Simulation summary

When tetragonal CuInAsO₄ in I4̄ (cell parameters taken from AgCuAsO₄) is calculated with r²SCAN, the average nearest-neighbour interatomic distance is 1.833 Å and the mean distance d_avg of the 4 nearest atoms from the In site is 2.265 Å. We ran r²SCAN on orthorhombic ZnCd₃RbPAs₂ in Pmm2 (cell parameters taken from RbMg₃ZnPAs₂) and found that its average nearest-neighbour interatomic distance is 2.753 Å and its mean distance d_avg of the 4 nearest atoms from the Cd site is 2.704 Å. When rhombohedral PtCuF₆ in R3̄ (uniaxial ε_[0001] = +2%, ε_⊥ = 0) is calculated with r²SCAN, the average nearest-neighbour interatomic distance is 1.960 Å, the minimum distance from Pt to its nearest neighbors is 1.955 Å and the maximum first-shell bond length around platinum is 1.955 Å. When orthorhombic BSeF in Amm2 (cell parameters taken from BSF) is calculated with HSE06+D3, the average nearest-neighbour interatomic distance is 1.511 Å and the mean distance d_avg of the 2 nearest atoms from the Se site is 1.901 Å. We ran r²SCAN on cubic CdK₂F₆ in Fm3̄m (cell parameters taken from Rb₂CdF₆) and found that its average nearest-neighbour interatomic distance is 2.266 Å and its mean distance d_avg of the 12 nearest atoms from the K site is 3.035 Å. When tetragonal CuIr₂Ag in P4/mmm (cell parameters taken from RuIr₂Cu) is calculated with r²SCAN, the average nearest-neighbour interatomic distance is 2.574 Å and the mean distance d_avg of the 12 nearest atoms from the Ag site is 2.753 Å. When rhombohedral BSe in R3̄m (under biaxial strain of +1.6% in the (0001) plane, other dimensions fixed) is calculated with r²SCAN+D3(BJ), the average nearest-neighbour interatomic distance is 1.896 Å, the minimum distance from B to its nearest neighbors is 1.679 Å and the maximum first-shell bond length around boron is 1.679 Å. When monoclinic ordered CaZn₀.₅Cd₁.₅GaAl in C2 ([001], [010] shear strain component = +0.75%) is calculated with r²SCAN, the average nearest-neighbour interatomic distance is 2.718 Å, the minimum distance from Ca to its nearest neighbors is 3.227 Å and the maximum first-shell bond length around calcium is 3.748 Å. When tetragonal Cd₂Ba₂As₂O in I4/mmm (cell parameters taken from Ba₂Mg₂As₂O) is calculated with GGA-PBEsol, the average nearest-neighbour interatomic distance is 2.564 Å and the mean distance d_avg of the 2 nearest atoms from the Cd site is 2.201 Å. We ran r²SCAN on cubic InY₃N in Pm3̄m (under biaxial strain of +2.25% in the (001) plane, other dimensions fixed) and found that its average nearest-neighbour interatomic distance is 2.634 Å, its minimum distance from Y to its nearest neighbors is 2.405 Å and its maximum first-shell bond length around yttrium is 2.459 Å. When triclinic CdZn₃Mg₂S₂Se₄ in P1 (under biaxial strain of -4.5% in the (100) plane, other dimensions fixed) is calculated with HSE, the average nearest-neighbour interatomic distance is 2.355 Å, the minimum distance from Mg to its nearest neighbors is 2.361 Å and the maximum first-shell bond length around magnesium is 2.510 Å. When orthorhombic Ni₃Mo in Pmmm (cell parameters taken from MoPt₃) is calculated with r²SCAN, the average nearest-neighbour interatomic distance is 2.698 Å and the mean distance d_avg of the 12 nearest atoms from the Ni site is 2.787 Å. When hexagonal AlZr₂C in P6₃/mmc (cell parameters taken from Nb₂AlC) is calculated with r²SCAN, the average nearest-neighbour interatomic distance is 2.361 Å and the mean distance d_avg of the 3 nearest atoms from the Zr site is 2.200 Å. We ran GGA-PBEsol on hexagonal Lu₄SnC₂Bi in P6̄m2 (cell parameters taken from Lu₄SnC₂Sb) and found that its average nearest-neighbour interatomic distance is 2.577 Å and its mean distance d_avg of the 12 nearest atoms from the Bi site is 3.351 Å. When rhombohedral ordered SnS₀.₂Se₀.₆Te₀.₂ in R3m (uniaxial ε_[0001] = +1.5%, ε_⊥ = 0) is calculated with r²SCAN (remark: doubtful: a control may not isolate what it is meant to, or may not be quite as described), the average nearest-neighbour interatomic distance is 2.885 Å, the minimum distance from Se to its nearest neighbors is 2.868 Å and the maximum first-shell bond length around selenium is 3.256 Å. We ran r²SCAN on Ga4PAsSb2 in Pmm2 (on the lattice of In4PAsSb2) and found that its average nearest-neighbour interatomic distance is 2.700 Å and its mean distance d_avg of the 4 nearest atoms from the Ga site is 2.721 Å. When rhombohedral Hg₇S₆Se in R3m (cell parameters taken from Cd₇S₆Se) is calculated with r²SCAN, the average nearest-neighbour interatomic distance is 2.551 Å and the mean distance d_avg of the 4 nearest atoms from the Hg site is 2.562 Å. We ran GGA-PBEsol on cubic ordered Mg₀.₅Zn₀.₅Sr in Fm3̄m (cell parameters taken from MgLa₂Zn) and found that its average nearest-neighbour interatomic distance is 3.283 Å and its mean distance d_avg of the 8 nearest atoms from the Sr site is 3.283 Å. We ran r²SCAN+rVV10 on orthorhombic BN in Fmm2 ([001], [100] shear strain component = +6.75%) and found that its average nearest-neighbour interatomic distance is 1.419 Å, its minimum distance from N to its nearest neighbors is 1.419 Å and its maximum first-shell bond length around nitrogen is 1.470 Å. We ran r²SCAN on rhombohedral AlV₃Nb₂ in R3̄m (under biaxial strain of +2.4% in the (112̄0) plane, other dimensions fixed) and found that its average nearest-neighbour interatomic distance is 2.646 Å, its minimum distance from Nb to its nearest neighbors is 2.909 Å and its maximum first-shell bond length around niobium is 3.363 Å. We ran r²SCAN on Mg3BN3 in P4/mmm (+2.4% shear strain between [110] and [001]) and found that its average nearest-neighbour interatomic distance is 1.750 Å, its minimum distance from N to its nearest neighbors is 1.341 Å and its maximum first-shell bond length around nitrogen is 2.176 Å. When tetragonal Fe₂GdSi₂ in I4/mmm (cell parameters taken from LaFe₂Si₂) is calculated with GGA-PBEsol, the average nearest-neighbour interatomic distance is 2.451 Å and the mean distance d_avg of the 18 nearest atoms from the Gd site is 3.196 Å. We ran r²SCAN on tetragonal SiC in P4₂/mnm (under biaxial strain of +1.6% in the (001) plane, other dimensions fixed) and found that its average nearest-neighbour interatomic distance is 1.874 Å, its minimum distance from Si to its nearest neighbors is 1.874 Å and its maximum first-shell bond length around silicon is 1.929 Å. We ran rev-vdW-DF2 on orthorhombic GeS in Cmc2₁ (cell parameters taken from SnS) and found that its average nearest-neighbour interatomic distance is 2.410 Å and its mean distance d_avg of the 3 nearest atoms from the Ge site is 2.523 Å.